Q: What does r2SCAN give for BaPt2Ga2 [P4/nmm]?
A: The density of states within about 0.4 eV of the Fermi energy is 0.498 states/eV per atom.

Task: estimate the r2SCAN result for SrCu2SnSb2 [P-3m1].
Answer: density of states within about 0.4 eV of the Fermi energy 0.179 states/eV per atom

Task: estimate the r2SCAN result for a neutral vacant Si site (7-fold site) in Y3GaSi3 [Imm2] (35-atom cell).
Answer: density of states within about 0.4 eV of the Fermi energy 0.511 states/eV per atom

In the lab, MnGaGe (P4/nmm) shows an ordered moment of 1.66 μB (Cu2Sb type, for Mn, M(I) site).
Task: estimate the r2SCAN+rVV10 result for MnGaGe [P4/nmm].
Answer: density of states within about 0.4 eV of the Fermi energy 0.456 states/eV per atom, spin polarization near the Fermi level -21.07 % and largest single-site spin moment (m_max) 3.365 Bohr magnetons

Q: What does MS1 give for substitutional Mg on the Al site (site 3 of 3) in MoAl5 [P6322] (1 in 40)?
A: The density of states within about 0.4 eV of the Fermi energy is 0.192 states/eV per atom.

Task: estimate the PBEsol result for a neutral Pt-on-Rh antisite defect in RhPt5In2 [Pbam] (32-atom cell).
Answer: density of states within about 0.4 eV of the Fermi energy 0.750 states/eV per atom

Task: estimate the rev-vdW-DF2 result for C substituting for N (next to 3 Hf and 3 Zr) in Hf2ZrN2 [R3m] (1 in 14).
Answer: density of states within about 0.4 eV of the Fermi energy 0.436 states/eV per atom

Q: What does r2SCAN+SOC give for ordered YPt2In0.5Ga0.5 [P-3m1]?
A: The density of states within about 0.4 eV of the Fermi energy is 0.468 states/eV per atom.

Q: What does PBEsol give for C substituting for O (site 1 of 2) in Zr4O [R-3] (1 in 6)?
A: The density of states within about 0.4 eV of the Fermi energy is 0.723 states/eV per atom.

Task: estimate the PBEsol result for La8Sn5P [I-4].
Answer: density of states within about 0.4 eV of the Fermi energy 0.742 states/eV per atom

Q: What does PBEsol give for Nb10Si7 [P-31m]?
A: The density of states within about 0.4 eV of the Fermi energy is 0.496 states/eV per atom.

Q: What does HSE12 give for Sn substituting for Mg in MgZn3Ga2 [Immm] (1 in 6)?
A: The density of states within about 0.4 eV of the Fermi energy is 0.236 states/eV per atom.

Task: estimate the r2SCAN result for ZrZn2Al5 [P-1].
Answer: density of states within about 0.4 eV of the Fermi energy 0.286 states/eV per atom

Task: estimate the r2SCAN+rVV10 result for Fe2Pd9Bi [P4/mmm].
Answer: density of states within about 0.4 eV of the Fermi energy 0.657 states/eV per atom, spin polarization near the Fermi level -39.97 % and largest single-site spin moment (m_max) 3.652 Bohr magnetons

Q: What does PBEsol give for substitutional Al on the Cu site in rhombohedral perovskite LaCuO3 (1 in 8)?
A: The density of states within about 0.4 eV of the Fermi energy is 0.281 states/eV per atom.

Task: estimate the HSE06 result for Si2CGe [Pm].
Answer: density of states within about 0.4 eV of the Fermi energy 0.075 states/eV per atom

Task: estimate the HSEsol result for HfW3N2 [P4mm].
Answer: density of states within about 0.4 eV of the Fermi energy 0.236 states/eV per atom

Task: estimate the PBEsol result for BaAu12 [C2/m].
Answer: density of states within about 0.4 eV of the Fermi energy 0.252 states/eV per atom

Task: estimate the PBEsol result for ordered RuCo4In2.5Ga0.5 [I4/mmm].
Answer: density of states within about 0.4 eV of the Fermi energy 0.955 states/eV per atom, spin polarization near the Fermi level -24.71 %, largest single-site spin moment (m_max) 1.326 Bohr magnetons and energy of mixing ΔE_mix (reference states: RuCo4Ga3 and RuCo4In3, both in space group P4/mmm) 19.12 meV per atom

Q: What does PBEsol give for substitutional Mn on the Co site (next to 6 Al and 6 Co) in TiCo2Al2 [R3m] (1 in 14)?
A: The density of states within about 0.4 eV of the Fermi energy is 0.991 states/eV per atom, the spin polarization near the Fermi level is -12.22 %, the total magnetization of the cell is 9.535 Bohr magnetons and the largest single-site spin moment (m_max) is 2.635 Bohr magnetons.

Q: What does rev-vdW-DF2 give for a neutral vacant C site (4-fold site) in WSiC2 [R3m] (28-atom cell)?
A: The density of states within about 0.4 eV of the Fermi energy is 0.396 states/eV per atom.

Q: What does r2SCAN+SOC give for a neutral Ga-on-Ir antisite (8-fold site) in La3Ir3Ga2 [P21/m] (32-atom cell)?
A: The density of states within about 0.4 eV of the Fermi energy is 0.628 states/eV per atom.

Q: What does r2SCAN+D3(BJ) give for substitutional Br on the Se site (3-fold site) in Sb8Se3 [C2/m] (1 in 9)?
A: The density of states within about 0.4 eV of the Fermi energy is 0.238 states/eV per atom.

Q: What does PBEsol+D3 give for substitutional As on the Se site in copper selenophosphate (Cu3PSe4) [P-43m] (1 in 16)?
A: The density of states within about 0.4 eV of the Fermi energy is 0.418 states/eV per atom.

Q: What does PBEsol give for a neutral vacant Pd site in SrCa8Pd6 [R-3] (30-atom cell)?
A: The density of states within about 0.4 eV of the Fermi energy is 0.483 states/eV per atom.

Q: What does PBEsol give for Cd substituting for Mn (3-fold site) in Mn23C6 [Fm-3m] (1 in 23) (remark: doubtful)?
A: The density of states within about 0.4 eV of the Fermi energy is 1.021 states/eV per atom, the spin polarization near the Fermi level is 3.78 %, the total magnetization of the cell is 8.907 Bohr magnetons and the largest single-site spin moment (m_max) is 2.095 Bohr magnetons.

Task: estimate the MS0 result for TaRhAl2 [P4/mmm].
Answer: density of states within about 0.4 eV of the Fermi energy 0.313 states/eV per atom

Q: What does HISS give for Li2InSbSe4 [I-4m2]?
A: The density of states within about 0.4 eV of the Fermi energy is 0.055 states/eV per atom.

Task: estimate the r2SCAN result for a neutral vacant Pd site (next to 4 Al and 8 Pt) in Pt4Pd3Al [I4/mmm] (32-atom cell).
Answer: density of states within about 0.4 eV of the Fermi energy 0.947 states/eV per atom

Task: estimate the r2SCAN result for substitutional Cu on the Au site in BaYAu2 [P4/mmm] (1 in 16).
Answer: density of states within about 0.4 eV of the Fermi energy 0.729 states/eV per atom

Task: estimate the r2SCAN result for LaCoSnN [P4/nmm].
Answer: density of states within about 0.4 eV of the Fermi energy 0.446 states/eV per atom, spin polarization near the Fermi level -27.75 % and largest single-site spin moment (m_max) 1.373 Bohr magnetons

Task: estimate the TASK result for CoPdZn6 [P4/mmm].
Answer: density of states within about 0.4 eV of the Fermi energy 0.466 states/eV per atom